Relaxed structures from a DFT study of an Al vacancy near the interface of SiO2 on the polar faces of Al0.25Ga0.75N

They can include metastable forms and reference structures, such as a clean host or a free molecule. Learned potentials proposed many of the starting structures, and made any amorphous part.

A periodic cell (Al19Ga59H6N75O73Si33, charge -1), relaxed in r2SCAN:
265
Lattice="11.4786 0 0 -0.4415 11.4701 0 0.8757 -0.6175 24.9292" pbc="T T T"
N 8.516 7.171 0.498
N 2.332 8.834 0.451
N 4.654 11.061 0.586
N 9.436 4.152 0.671
N 6.267 4.893 0.738
N 3.324 5.714 0.723
N 0.19 6.443 0.704
N 5.444 7.934 0.691
N 1.065 3.393 0.836
N 10.789 9.563 0.84
N 1.918 0.418 0.863
N 10.409 1.13 0.915
N 7.259 1.903 0.856
N 4.164 2.689 0.938
N 7.816 10.329 0.851
Ga 10.324 7.712 1.232
Ga 4.124 9.301 1.234
Ga 3.781 0.845 1.323
Ga 11.186 4.697 1.339
Ga 8.061 5.397 1.251
Ga 1.95 7.033 1.277
Ga 7.244 8.516 1.317
Al 1.089 10.065 1.284
Ga 6.819 0.087 1.356
Ga 9.05 2.39 1.4
Ga 2.818 3.968 1.422
Al 5.05 6.175 1.382
Al 9.523 10.856 1.435
Al 0.628 1.657 1.451
Ga 5.94 3.168 1.488
N 8.08 5.449 3.228
N 10.318 7.727 3.203
N 4.149 9.234 3.23
N 1.148 9.987 3.2
N 6.809 0.096 3.301
N 3.772 0.858 3.291
N 0.667 1.654 3.311
N 9.02 2.411 3.338
N 2.847 4.002 3.348
N 11.213 4.695 3.279
N 5.049 6.229 3.279
N 2.014 7.027 3.257
N 7.196 8.487 3.262
N 9.494 10.803 3.301
N 5.95 3.213 3.394
Ga 1.988 0.336 3.875
Ga 10.37 1.131 3.932
Ga 4.166 2.666 3.944
Ga 9.437 4.216 3.929
Al 6.366 4.981 3.913
Al 3.301 5.755 3.904
Ga 0.205 6.488 3.878
Ga 8.561 7.221 3.885
Al 5.46 7.998 3.894
Al 2.432 8.772 3.907
Ga 10.825 9.505 3.865
Ga 7.709 10.284 3.903
Ga 4.614 11.019 3.947
Ga 7.254 1.887 3.959
Ga 1.073 3.443 3.95
N 1.98 0.354 5.811
N 6.391 4.979 5.793
N 3.271 5.768 5.789
N 0.236 6.46 5.843
N 8.588 7.241 5.825
N 5.456 8.043 5.814
N 2.468 8.756 5.835
N 10.823 9.517 5.806
N 7.683 10.328 5.84
N 10.373 1.124 5.86
N 7.249 1.861 5.885
N 4.166 2.676 5.875
N 1.043 3.456 5.876
N 9.499 4.226 5.871
N 4.65 11.013 5.914
Al 1.98 6.994 6.418
Al 6.837 0.106 6.455
Ga 3.737 0.869 6.462
Ga 0.669 1.636 6.482
Ga 9.037 2.412 6.458
Ga 5.955 3.206 6.489
Ga 2.829 3.982 6.466
Al 11.238 4.711 6.466
Ga 8.13 5.472 6.524
Ga 5.06 6.244 6.507
Ga 10.357 7.747 6.47
Ga 7.239 8.514 6.474
Ga 1.103 10.047 6.456
Ga 9.483 10.789 6.45
Al 4.201 9.261 6.591
N 6.865 0.143 8.335
N 1.98 6.974 8.31
N 3.689 0.965 8.399
N 0.709 1.592 8.42
N 9.051 2.406 8.374
N 5.94 3.214 8.439
N 2.836 3.935 8.397
N 11.247 4.683 8.351
N 5.064 5.986 8.394
N 10.371 7.767 8.414
N 7.47 8.553 8.35
N 1.075 10.133 8.408
N 9.517 10.803 8.382
N 8.104 5.443 8.476
N 4.138 9.361 8.505
Al 4.167 2.722 8.939
Ga 2.341 8.779 8.909
Ga 4.632 11.191 8.917
Ga 10.379 1.127 8.982
Ga 7.294 1.921 9.031
Ga 9.488 4.178 9.035
Ga 0.207 6.464 8.987
Ga 7.729 10.299 9.002
Al 2.01 0.381 9.078
Ga 1.083 3.397 9.062
Ga 3.329 5.711 9.055
Ga 8.585 7.229 9.127
Ga 10.825 9.546 9.093
Al 6.396 4.952 9.162
Al 4.348 9.156 10.594
N 4.153 2.708 10.77
N 10.374 1.125 10.884
N 9.52 4.1 10.945
N 0.287 6.498 10.909
N 2.516 8.707 10.865
N 7.79 10.277 10.918
N 4.667 11.027 10.88
N 2.065 0.378 11.021
N 7.333 1.904 10.975
N 1.058 3.3 11.009
N 3.287 5.718 11.031
N 6.393 4.896 11.116
N 8.663 7.217 11.052
N 10.929 9.569 11.067
Al 2.012 6.996 11.273
N 5.568 7.957 11.261
Ga 6.871 0.085 11.505
Ga 3.895 0.944 11.484
Ga 11.285 4.681 11.549
Ga 9.536 10.818 11.492
Al 0.622 1.52 11.608
Al 9.09 2.365 11.576
Ga 5.881 3.053 11.578
Ga 2.83 3.881 11.652
Ga 8.231 5.396 11.662
Ga 7.34 8.51 11.695
Ga 1.296 10.029 11.712
Ga 5.062 6.196 11.833
Ga 10.439 7.75 11.761
O 5.066 1.929 13.012
O 11.695 0.927 13.205
H 2.859 3.794 13.171
O 6.968 -0.075 13.276
O 9.321 2.112 13.27
O 11.402 5.123 13.3
H 10.592 7.846 13.277
O 8.698 5.223 13.391
O 1.797 9.736 13.442
O 7.623 8.9 13.464
O 4.959 5.98 13.664
O 9.057 11.033 13.907
Si 10.284 1.049 14.005
Si 7.475 10.381 14.07
Si 10.084 5.228 14.204
O 3.215 7.726 14.492
Si 5.161 2.259 14.618
O 6.345 3.398 14.726
Si 2.73 9.273 14.658
O 4.084 10.182 14.721
Si 4.061 6.404 14.934
O 3.7 2.752 15.12
O 10.07 6.549 15.182
O 10.129 4.009 15.258
O 2.921 5.27 15.254
O 5.548 1.003 15.545
O 10.622 1.462 15.533
O 6.694 10.344 15.515
O 1.12 3.249 15.71
Si 5.156 10.866 15.732
Si 2.654 3.773 15.812
O 7.688 5.614 15.853
Si 11.037 2.956 16.041
Si 7.055 4.1 16.013
O 1.951 9.385 16.073
O 4.936 6.647 16.333
Si 8.896 6.667 16.267
O 8.587 8.261 16.505
O 8.066 3.044 16.706
O 10.898 9.613 16.655
O 5.838 4.31 17.072
O 4.653 10.504 17.233
Si 0.904 9.322 17.274
Si 9.433 9.387 17.321
O 2.942 3.785 17.384
O 8.571 10.748 17.546
O 10.55 3.054 17.603
Si 5.499 5.794 17.628
O 9.387 6.167 17.733
O 0.944 7.864 18.019
Si 8.977 2.967 18.052
O 1.311 10.481 18.357
O 6.837 6.287 18.465
O 4.324 5.628 18.723
O 8.732 1.576 18.818
Si 3.082 4.583 18.756
O 9.813 8.934 18.839
Si 4.794 10.96 18.776
Si 8.362 0.013 18.86
Si 8.34 5.772 18.905
O 6.785 -0.165 18.986
O 4.394 0.861 19.041
O 1.765 5.481 19.042
O 8.48 4.157 19.055
Si 1.312 7.003 19.349
O 4.328 9.717 19.735
O 3.346 3.389 19.802
Si 1.59 -0.407 19.867
O 2.058 1.132 20.055
Si 3.548 1.81 20.063
O 2.545 7.757 20.073
Si 9.843 9.85 20.185
O 8.534 10.783 20.195
O 8.82 6.476 20.277
O 11.505 6.846 20.338
O 11.085 10.876 20.296
Si 3.208 9.078 20.725
O 2.057 10.206 20.893
Si 10.092 7.111 21.057
O 9.907 8.704 21.308
O 4.382 1.853 21.446
O 5.829 -0.281 22.066
O 3.662 8.653 22.235
Si 5.283 1.139 22.557
O 10.06 6.447 22.561
O 5.366 4.173 23.233
O 1.58 7.313 23.25
O 6.162 8.631 23.157
O 6.475 1.927 23.333
O 11.495 4.294 23.265
O 2.776 4.693 23.347
O 10.249 1.912 23.362
O 8.8 4.079 23.374
O 7.403 6.242 23.411
O 1.585 0.865 23.485
O 4.695 6.603 23.541
Ga 6.046 10.37 23.525
O 8.234 -0.567 23.564
O 8.733 8.324 23.602
Si 2.734 8.372 23.556
O 10.365 10.335 23.608
O 4.165 0.646 23.706
Ga 7.039 3.705 23.719
Ga 1.217 5.572 23.68
Si 8.954 6.739 23.701
O 2.041 9.855 23.69
Si 10.238 3.456 23.784
Si 6.162 7.236 23.847
Ga 11.319 0.58 23.867
Si 4.227 5.068 23.854
Si 2.758 -0.06 24.031
Si 8.893 9.855 24.009
H 1.97 2.768 24.741
H 11.615 9.037 24.748
H 8.1 1.25 24.76
H 5.122 2.103 24.852

A periodic cell (Al19Ga59H6N75O73Si33, charge +4, net moment 1 μB), relaxed in r2SCAN:
265
Lattice="11.4786 0 0 -0.4415 11.4701 0 0.8757 -0.6175 24.9292" pbc="T T T"
N 2.327 8.799 0.41
N 8.538 7.146 0.495
N 4.646 11.037 0.558
N 9.451 4.126 0.681
N 3.345 5.672 0.713
N 0.205 6.398 0.681
N 5.446 7.911 0.66
N 7.259 1.89 0.828
N 1.067 3.345 0.841
N 6.308 4.922 0.768
N 10.771 9.519 0.843
N 7.804 10.301 0.841
N 1.89 0.367 0.85
N 10.392 1.094 0.918
N 4.167 2.658 0.885
Ga 1.956 6.993 1.236
Ga 10.345 7.67 1.22
Ga 4.113 9.278 1.185
Ga 6.817 0.07 1.317
Ga 3.755 0.815 1.27
Ga 11.205 4.659 1.335
Ga 8.114 5.385 1.284
Ga 7.254 8.493 1.289
Al 1.069 10.02 1.261
Al 0.611 1.612 1.448
Ga 9.048 2.36 1.399
Ga 5.94 3.152 1.432
Ga 2.818 3.922 1.406
Al 5.048 6.169 1.388
Al 9.511 10.82 1.427
N 8.086 5.408 3.248
N 2.009 6.973 3.231
N 10.321 7.68 3.207
N 7.199 8.449 3.248
N 4.14 9.197 3.199
N 1.129 9.947 3.184
N 6.809 0.064 3.273
N 3.749 0.826 3.252
N 0.655 1.599 3.318
N 9.011 2.366 3.349
N 2.845 3.949 3.338
N 11.212 4.649 3.287
N 5.043 6.187 3.277
N 9.482 10.758 3.308
N 5.941 3.17 3.36
Al 5.46 7.961 3.824
Al 2.408 8.723 3.837
Ga 10.817 9.464 3.847
Ga 1.981 0.288 3.858
Ga 10.359 1.083 3.927
Ga 7.241 1.845 3.942
Ga 4.161 2.615 3.917
Ga 1.072 3.386 3.928
Ga 9.438 4.164 3.92
Al 6.363 4.928 3.883
Al 3.288 5.701 3.869
Ga 0.207 6.439 3.857
Ga 8.562 7.184 3.863
Ga 7.696 10.253 3.879
Ga 4.606 11.005 3.865
N 1.976 0.293 5.825
N 6.376 4.913 5.784
N 3.259 5.703 5.773
N 8.568 7.189 5.827
N 5.452 7.989 5.761
N 2.43 8.701 5.769
N 10.809 9.466 5.819
N 4.64 10.99 5.842
N 10.359 1.064 5.882
N 7.228 1.798 5.896
N 4.152 2.608 5.875
N 1.036 3.391 5.869
N 9.48 4.165 5.879
N 0.23 6.403 5.859
N 7.664 10.281 5.856
Al 4.166 9.237 6.331
Ga 9.015 2.35 6.444
Ga 2.814 3.91 6.434
Al 11.225 4.635 6.428
Ga 5.044 6.191 6.387
Al 1.982 6.948 6.375
Ga 10.34 7.691 6.424
Ga 7.222 8.468 6.393
Ga 1.093 9.987 6.436
Ga 9.47 10.734 6.439
Al 6.799 0.048 6.459
Ga 3.736 0.8 6.462
Ga 0.661 1.579 6.465
Ga 5.933 3.137 6.465
Ga 8.116 5.411 6.49
N 4.046 9.402 8.223
N 11.226 4.597 8.33
N 5.059 5.918 8.327
N 2.019 6.933 8.295
N 7.442 8.493 8.331
N 6.806 0.055 8.39
N 3.701 0.838 8.444
N 0.696 1.534 8.435
N 9.016 2.331 8.387
N 5.901 3.154 8.442
N 2.826 3.856 8.396
N 10.326 7.692 8.412
N 1.09 10.04 8.446
N 9.496 10.71 8.428
N 8.077 5.379 8.481
Ga 0.217 6.391 8.824
Al 4.144 2.625 8.943
Ga 2.418 8.719 8.937
Ga 10.365 1.068 8.96
Ga 7.251 1.854 9.023
Ga 9.464 4.106 9.006
Ga 3.302 5.619 9.009
Ga 10.828 9.444 9.048
Ga 7.696 10.267 9.015
Al 1.988 0.32 9.069
Ga 1.062 3.338 9.06
Al 6.386 4.849 9.141
Ga 8.573 7.136 9.104
Ga 4.613 11.042 9.067
N 0.318 6.416 10.736
N 4.097 2.67 10.791
N 10.344 1.051 10.882
N 9.46 4.063 10.947
N 2.472 8.67 10.876
N 1.996 0.338 11.038
N 7.283 1.853 10.991
N 3.301 5.681 11.001
N 7.737 10.205 10.966
N 0.995 3.294 11.07
N 6.306 4.871 11.088
Al 2.008 6.931 11.122
N 8.565 7.162 11.098
N 4.575 10.976 11.054
N 10.877 9.387 11.241
Ga 9.522 10.748 11.422
Ga 3.816 0.954 11.539
Ga 11.207 4.694 11.481
Ga 6.829 0.065 11.557
Al 0.568 1.491 11.636
Al 9.049 2.307 11.559
Ga 5.831 3.007 11.6
Ga 10.431 7.474 11.575
Ga 1.23 9.996 11.649
Ga 2.796 3.858 11.666
Ga 8.116 5.295 11.653
N 5.401 8.073 11.819
Ga 7.313 8.5 11.759
Al 3.942 9.37 11.842
Ga 5.001 6.109 11.9
O 10.802 5.967 12.928
O 5.088 1.933 13.062
O 2.589 9.774 13.141
O 11.666 0.906 13.24
O 9.28 2.1 13.25
H 2.862 3.867 13.19
O 6.945 -0.313 13.298
O 8.362 5.173 13.431
O 7.804 8.913 13.642
O 5.045 6.069 13.728
Si 10.28 1.135 14.063
Si 9.761 5.515 14.127
O 9.063 11.116 14.149
H 8.356 8.294 14.159
Si 7.552 10.502 14.276
O 3.278 7.751 14.609
Si 5.17 2.301 14.674
Si 2.925 9.315 14.733
O 6.291 3.488 14.783
O 4.284 10.146 14.907
O 10.376 4.326 14.99
Si 4.139 6.426 15.031
O 9.66 6.885 15.016
O 3.696 2.735 15.161
O 3.013 5.282 15.242
O 10.606 1.728 15.516
O 5.635 1.059 15.584
O 1.175 3.376 15.657
O 6.79 10.437 15.683
O 1.784 9.557 15.826
Si 2.712 3.814 15.86
O 7.604 5.704 15.907
Si 5.253 10.956 15.918
Si 11.079 3.221 15.954
Si 7.019 4.164 16.075
Si 8.719 6.828 16.347
O 4.989 6.678 16.414
O 8.147 3.166 16.645
O 8.426 8.419 16.586
O 10.817 9.631 16.62
O 5.86 4.341 17.191
Si 0.86 9.4 17.175
O 2.979 3.865 17.425
Si 9.382 9.499 17.38
O 4.715 10.604 17.378
O 10.582 3.4 17.486
O 8.6 10.897 17.589
Si 5.529 5.837 17.74
O 9.389 6.305 17.712
O 1.004 7.937 17.882
Si 9.054 3.125 18.011
O 1.298 10.538 18.252
O 6.873 6.383 18.515
O 8.919 1.727 18.779
Si 3.076 4.678 18.803
O 4.345 5.695 18.812
Si 5.314 -0.345 18.907
Si 8.436 0.198 18.907
Si 8.385 5.877 18.937
O 9.769 9.008 18.87
O 6.845 0.118 19.032
O 8.509 4.268 19.028
O 1.772 5.607 19.014
O 4.404 0.988 19.092
Si 1.349 7.145 19.279
Si 1.585 -0.34 19.769
O 1.959 1.229 19.867
O 3.298 3.49 19.862
O 4.46 9.862 19.856
Si 3.43 1.896 20.032
O 2.593 7.923 19.96
Si 9.831 9.932 20.216
O 8.566 10.926 20.233
O 8.891 6.547 20.303
O 11.55 7.053 20.283
O 11.116 10.895 20.263
Si 3.245 9.195 20.71
O 2.121 10.361 20.811
Si 10.156 7.22 21.064
O 9.874 8.792 21.346
O 4.094 1.803 21.505
O 5.921 -0.203 22.035
O 3.629 8.725 22.234
Si 5.082 1.075 22.491
O 10.161 6.513 22.559
O 6.114 8.6 23.11
O 6.295 1.96 23.178
O 1.631 7.215 23.182
O 5.439 4.013 23.296
O 8.923 4.184 23.346
O 11.571 4.203 23.257
O 2.827 4.576 23.34
O 10.181 1.884 23.396
O 7.432 6.178 23.399
O 1.544 0.843 23.486
O 4.781 6.464 23.459
Si 2.686 8.353 23.521
Ga 6.025 10.339 23.509
O 8.659 8.272 23.611
O 10.345 10.294 23.616
O 7.768 10.868 23.558
O 4.125 0.458 23.679
Ga 1.272 5.494 23.652
Si 9.027 6.708 23.69
O 1.898 9.783 23.686
Si 10.291 3.429 23.794
Ga 7.177 4.161 23.755
Si 6.171 7.217 23.819
Ga 11.274 0.549 23.859
Si 4.26 4.971 23.854
Si 2.667 -0.14 24.023
Si 8.871 9.814 23.996
H 8.157 1.246 24.732
H 1.961 2.714 24.743
H 5.121 2.097 24.801
H 11.588 9.003 24.752

A periodic cell (Al19Ga59H6N75O73Si33, charge +3), relaxed in r2SCAN:
265
Lattice="11.4786 0 0 -0.4415 11.4701 0 0.8757 -0.6175 24.9292" pbc="T T T"
N 2.344 8.824 0.441
N 8.527 7.168 0.503
N 4.666 11.058 0.578
N 9.453 4.149 0.674
N 6.283 4.89 0.737
N 3.337 5.707 0.722
N 0.204 6.437 0.707
N 5.456 7.931 0.681
N 1.08 3.388 0.84
N 10.802 9.555 0.838
N 1.933 0.409 0.859
N 10.424 1.122 0.915
N 7.272 1.899 0.852
N 4.176 2.684 0.935
N 7.827 10.325 0.85
Ga 8.078 5.392 1.24
Ga 10.338 7.707 1.218
Ga 4.135 9.297 1.209
Ga 6.832 0.084 1.338
Ga 3.794 0.839 1.308
Ga 11.202 4.69 1.332
Ga 1.965 7.028 1.263
Ga 7.253 8.514 1.302
Al 1.102 10.056 1.269
Al 0.642 1.651 1.44
Ga 9.065 2.383 1.383
Ga 2.831 3.964 1.416
Al 5.064 6.173 1.368
Al 9.537 10.849 1.422
Ga 5.953 3.163 1.475
N 8.097 5.444 3.23
N 10.334 7.722 3.207
N 4.162 9.231 3.218
N 1.159 9.982 3.2
N 6.824 0.091 3.296
N 3.785 0.855 3.291
N 0.682 1.649 3.311
N 9.037 2.405 3.335
N 11.231 4.691 3.288
N 5.062 6.224 3.274
N 2.028 7.021 3.264
N 7.212 8.482 3.258
N 9.509 10.796 3.301
N 5.963 3.205 3.392
N 2.863 3.996 3.355
Ga 10.84 9.499 3.846
Ga 2.001 0.331 3.851
Ga 10.384 1.125 3.908
Ga 7.271 1.879 3.933
Ga 4.18 2.66 3.926
Ga 1.091 3.435 3.934
Ga 9.452 4.208 3.905
Al 6.38 4.976 3.885
Al 3.318 5.75 3.887
Ga 0.221 6.485 3.858
Ga 8.576 7.218 3.86
Al 5.471 7.997 3.858
Al 2.449 8.77 3.885
Ga 7.722 10.278 3.872
Ga 4.629 11.012 3.92
N 1.992 0.35 5.807
N 6.409 4.972 5.781
N 3.291 5.762 5.798
N 8.604 7.236 5.827
N 5.47 8.04 5.791
N 2.485 8.758 5.836
N 10.835 9.51 5.813
N 7.698 10.321 5.831
N 10.389 1.116 5.857
N 7.27 1.856 5.876
N 4.181 2.672 5.885
N 1.064 3.448 5.887
N 9.517 4.216 5.867
N 0.25 6.459 5.859
N 4.666 11.009 5.909
Al 6.852 0.102 6.424
Ga 3.751 0.854 6.426
Ga 9.056 2.403 6.43
Ga 5.979 3.195 6.443
Ga 2.847 3.975 6.438
Al 11.251 4.703 6.428
Al 1.998 7.001 6.381
Ga 10.368 7.745 6.446
Ga 7.246 8.513 6.426
Ga 1.118 10.045 6.422
Ga 9.492 10.787 6.418
Ga 0.68 1.623 6.454
Ga 8.149 5.46 6.479
Ga 5.091 6.245 6.463
Al 4.224 9.259 6.561
N 6.883 0.137 8.321
N 11.261 4.676 8.345
N 2.005 6.989 8.305
N 7.445 8.548 8.317
N 3.697 0.95 8.386
N 0.715 1.585 8.428
N 9.077 2.401 8.368
N 5.964 3.201 8.418
N 2.854 3.942 8.438
N 5.113 6.016 8.37
N 1.084 10.135 8.404
N 9.515 10.798 8.376
N 8.119 5.429 8.463
N 10.373 7.761 8.454
N 4.172 9.35 8.501
Al 4.207 2.691 8.86
Ga 3.368 5.757 8.942
Ga 0.245 6.451 8.897
Ga 2.373 8.805 8.876
Ga 4.652 11.181 8.874
Ga 10.384 1.115 8.974
Ga 7.319 1.909 8.987
Ga 1.069 3.38 8.988
Ga 9.497 4.17 8.998
Ga 10.835 9.575 9.027
Ga 7.727 10.291 8.98
Al 2.022 0.377 9.052
Al 6.41 4.928 9.096
Ga 8.543 7.216 9.057
Al 4.382 9.168 10.593
N 4.191 2.679 10.734
N 2.539 8.727 10.842
N 10.402 1.114 10.896
N 7.369 1.907 10.948
N 9.544 4.115 10.931
N 0.332 6.495 10.884
N 7.801 10.27 10.906
N 4.688 11.04 10.854
N 2.072 0.37 11.023
N 1.08 3.318 11.068
N 6.395 4.888 11.092
N 3.32 5.733 11.059
N 8.634 7.21 11.055
N 10.931 9.56 11.125
Ga 2.862 3.901 11.198
Al 2.049 7.036 11.237
Ga 10.425 7.742 11.279
N 5.565 8.005 11.333
Ga 3.904 0.907 11.44
Ga 6.888 0.09 11.466
Al 9.116 2.366 11.549
Ga 5.93 3.032 11.539
Ga 11.281 4.702 11.532
Ga 9.514 10.827 11.533
Al 0.64 1.498 11.624
Ga 8.227 5.372 11.607
Ga 5.125 6.248 11.67
Ga 7.321 8.55 11.732
Ga 1.336 10.02 11.71
O 5.089 2.022 12.991
O 6.964 -0.029 13.242
O 11.736 0.987 13.245
O 9.394 2.245 13.258
O 11.258 5.324 13.265
O 8.55 5.204 13.397
O 1.737 9.601 13.441
O 7.709 8.966 13.487
O 5.029 5.932 13.764
O 9.498 -0.338 13.861
Si 10.306 1.136 14.001
H 5.633 5.204 14.017
Si 9.947 5.173 14.147
Si 7.47 10.455 14.066
O 3.38 7.776 14.463
Si 5.094 2.327 14.594
Si 2.74 9.289 14.655
O 4.017 10.296 14.684
O 6.223 3.548 14.777
O 3.593 2.862 14.938
Si 4.025 6.44 15.061
O 9.868 6.664 15.115
H 10.569 7.334 15.137
O 2.844 5.333 15.17
O 10.121 4.15 15.339
O 5.48 1.096 15.537
O 10.592 1.558 15.534
O 6.653 10.433 15.49
Si 5.107 10.943 15.719
O 1.077 3.348 15.751
Si 2.615 3.835 15.798
O 7.626 5.625 15.836
Si 11.005 3.022 16.098
Si 7.018 4.09 16.107
O 1.937 9.283 16.052
O 4.904 6.583 16.428
Si 8.695 6.72 16.377
O 8.482 8.306 16.542
O 10.864 9.448 16.571
O 8.075 3.04 16.695
O 5.87 4.3 17.214
O 4.597 10.53 17.192
O 3.063 3.876 17.316
Si 0.88 9.259 17.264
Si 9.421 9.408 17.341
O 8.615 10.794 17.529
O 10.518 3.098 17.643
O 9.351 6.166 17.726
Si 5.486 5.774 17.77
O 0.924 7.802 17.992
Si 8.948 2.961 18.091
O 1.221 10.454 18.307
O 6.855 6.332 18.489
O 8.698 1.574 18.835
Si 3.07 4.563 18.774
O 9.817 8.94 18.834
Si 4.774 10.945 18.755
O 6.778 -0.206 18.906
Si 8.349 0.003 18.861
O 4.323 5.607 18.851
O 4.396 0.852 19.023
O 1.735 5.442 18.984
Si 8.342 5.776 18.967
O 8.433 4.163 19.059
Si 1.313 6.966 19.343
O 4.311 9.7 19.701
Si 1.552 -0.448 19.842
O 3.281 3.329 19.755
O 2.049 1.075 20.028
O 2.576 7.702 20.018
Si 3.526 1.765 20.056
Si 9.826 9.847 20.201
O 8.497 10.751 20.186
O 8.852 6.476 20.303
O 11.52 6.83 20.34
O 11.049 10.89 20.281
Si 3.2 9.035 20.694
O 2.007 10.121 20.831
Si 10.129 7.109 21.095
O 9.922 8.7 21.31
O 4.359 1.84 21.433
O 5.87 -0.26 22.045
O 3.659 8.634 22.203
Si 5.277 1.144 22.543
O 10.092 6.445 22.586
O 6.153 8.628 23.142
O 5.384 4.165 23.224
O 1.59 7.297 23.238
O 6.468 1.947 23.308
O 11.518 4.275 23.263
O 2.79 4.673 23.346
O 10.245 1.9 23.375
O 8.826 4.09 23.371
O 7.415 6.231 23.404
O 1.6 0.861 23.485
O 4.709 6.588 23.529
Si 2.742 8.36 23.54
Ga 6.056 10.365 23.517
O 8.242 -0.571 23.56
O 8.729 8.316 23.6
O 10.376 10.325 23.608
O 4.185 0.621 23.693
Ga 7.067 3.733 23.712
Ga 1.232 5.557 23.674
Si 8.964 6.731 23.709
O 2.058 9.845 23.675
Si 10.257 3.448 23.782
Si 4.236 5.057 23.85
Si 6.173 7.231 23.833
Ga 11.331 0.572 23.856
Si 2.768 -0.071 24.025
Si 8.901 9.848 24.005
H 1.984 2.766 24.743
H 11.625 9.029 24.745
H 8.123 1.247 24.755
H 5.129 2.102 24.849
